Calculations on a 2D sheet of NbSSe [P-3m1] (4 layers) with PBE+D3(BJ) yield a mean distance to the nearest neighbour of 2.505 Å, a height between the outermost atoms of 21.47 Å and a mean spacing of the layers of 6.051 Å. With GGA-PBE, we obtain for wurtzite ZnO (10-10) (5.7 Å film) a mean distance to the nearest neighbour of 1.896 Å, a distance between the film's outermost nuclei of 3.865 Å and a shortest distance between two atoms of 1.874 Å. With GGA-PBEsol, we obtain for the (010) surface of Pb3HgSeTe3 [Amm2] (12.1 Å film) a mean distance to the nearest neighbour of 2.846 Å, a distance between the film's outermost nuclei of 12.20 Å and a shortest distance between two atoms of 2.733 Å. Calculations on HfSiO4 (010) [Cmmm] (13.1 Å film) with GGA-PBE yield a mean distance to the nearest neighbour of 1.857 Å, a distance between the film's outermost nuclei of 12.43 Å and a shortest distance between two atoms of 1.749 Å.